compound; system; theory; remark; result
non-crystalline SiO2 with 4.1 surface OH groups per square nanometer; "reaction Ru(acac)2(CO)2 → Ru(acac)2(CO)* + CO (Ru(acac)2(CO)2 = bis(acetylacetonato)dicarbonylruthenium) at a full inhibitor layer of (dimethylamino)trimethylsilane (bound by SiMe3(NMe2) + H* → SiC3H9* + C2H7N; 2.8 per nm²), less one molecule per cell,, 1.45 nm² surface unit cell"; rev-vdW-DF2//r²SCAN+rVV10; "not checked against measurements; one patch of a glass that a learned potential made; the slab has a lower form"; "ΔEr for forming the adsorbed products from the non-interacting reactants 1.09 eV; reaction energy between isolated reactants and isolated products 1.22 eV"
bare molybdenum(110); reaction thiophene → C4H4S* (with its ring open), 1.12 nm² surface unit cell; RPBE//r²SCAN+rVV10; not checked against measurements; ΔEr for forming the adsorbed products from the non-interacting reactants -2.59 eV
bare W(110); reaction SiH3(NSi2H6) → SiH2(NSi2H6)* + H*, 1.13 nm² cell; rev-vdW-DF2//r²SCAN+rVV10; not checked against measurements; ΔEr for forming the adsorbed products from the non-interacting reactants -6.37 eV
surface reaction SiH_ads → H_ads + Si_ads on the Si termination of IrSi(011) (unit cell with b < a < c); -; RPBE//rev-vdW-DF2; not checked against measurements; reaction energy with each species adsorbed separately -0.03 eV
the reaction PF* → F* + P* on Ir(111); -; optB88-vdW//rev-vdW-DF2; not checked against measurements; reaction energy with each species adsorbed separately 0.51 eV
the reaction Ru(Me-amd)(CO)2* → Ru(Me-amd)(CO)* + CO* on Ru(0001); Me-amd: N,N'-dimethylacetamidinate; r²SCAN+rVV10//rev-vdW-DF2; this method puts whole depositions too far uphill; reaction energy with each species adsorbed separately 0.01 eV
reaction Ti(N(CH3)2)3(NH3)(Cp)* → Ti(N(CH3)2)2(NH3)(Cp)* + N(CH3)2* on N/Ti-terminated TiN(100); -; r²SCAN+rVV10//rev-vdW-DF2; this method puts whole depositions too far uphill; reaction energy with each species adsorbed separately -0.36 eV
β-Si3N4(0001) surface terminated with 6.0 OH nm⁻² and 6.0 NH nm⁻²; reaction O-H* + Hf(NEtMe)4 → O-Hf(NEtMe)3* + HNEtMe (Hf(NEtMe)4 = tetrakis(ethylmethylamido)hafnium), 1.50 nm² surface unit cell; optB88-vdW//r²SCAN+rVV10; "not checked against measurements; the slab has a lower form"; "ΔEr for forming the adsorbed products from the non-interacting reactants -1.96 eV; reaction energy between isolated reactants and isolated products -1.75 eV; desorption energy of the gaseous by-product 0.21 eV"
reaction Ti(N(CH3)2)3* → Ti(N(CH3)2)2* + N(CH3)2* on Si-terminated TiSi(210) (axes b < c < a); -; optB88-vdW//rev-vdW-DF2; this method puts whole depositions too far uphill; reaction energy with each species adsorbed separately 0.51 eV
loss of one F atom from adsorbed SiFN(CH3)2 to the Co/Si-terminated CoSi(100) surface, leaving SiN(CH3)2* and F*; -; rev-vdW-DF2; not checked against measurements; reaction energy with each species adsorbed separately 0.64 eV
reaction Zn(Me-amd)* → Zn* + Me-amd* on Rh(111); Me-amd: N,N'-dimethylacetamidinate; RPBE//rev-vdW-DF2; this method puts whole depositions too far uphill; reaction energy with each species adsorbed separately -0.39 eV
loss of one H atom from adsorbed CH2CH2OH to the Cu(111) surface, leaving CH2CHOH* and H*; -; rev-vdW-DF2; not checked against measurements; reaction energy with each species adsorbed separately 0.09 eV
breakup of adsorbed Al(CH3CH(CH2)CH3)Cl into surface-bound AlCl and CH3CH(CH2)CH3 fragments on the Al/Co-terminated (110) face of CoAl; -; r²SCAN+rVV10//rev-vdW-DF2; "this method puts whole depositions too far uphill; the slab's lower magnetic state isn't used"; reaction energy with each species adsorbed separately -0.28 eV
a-SiN:H with 20 at.% H (Si44N62H26 model); reaction Si-N + HF → Si-F + H-N of one molecule with one Si-N bond, mean of representative bonds, n = 3; r²SCAN on r²SCAN+rVV10 geometries; "the same calculation in r2SCAN+rVV10 missed its lab check on reaction energies; the glass is a bond-switching model; many such bonds gave no path; at some sites the attacked bond doesn't fully break"; ΔEr with respect to the isolated gas molecule and the empty glass host (exothermic if < 0) 0.51 eV
CHCHCC* dissociation into C2H2* and C2* on the Al/Rh-terminated RhAl(110) surface; -; RPBE//rev-vdW-DF2; not checked against measurements; reaction energy with each species adsorbed separately 0.08 eV
Si(111) terminated with one H per outermost Si atom; "etch step (*Si)SiF3 + F(g) → *Si• + SiF4(g) (F• breaking the last Si-Si back bond; once the site has reacted with 2 HF), surface unit cell of 1.15 nm²"; r²SCAN+rVV10; "not checked against measurements; its electronic state is in doubt"; "energy of reaction from the isolated reactants to the adsorbed products, without desorption -4.79 eV; product desorption energy 0.20 eV"